DFT results

Q: What does r2SCAN meta-GGA give for tetragonal GdAgOSe [P4/nmm] (+4.5% biaxial strain in the (001) plane)?
A: The highest spin moment of any atom is 6.754 Bohr magnetons, the strain energy Es is 33.29 meV atom⁻¹ and the mean in-plane stress (negative in compression) is 5.914 GPa.

Q: What does rVV10 give for tetragonal CTe2 [P4_2/mnm] (at 3 GPa)?
A: The calculated bandgap is 0.2 eV.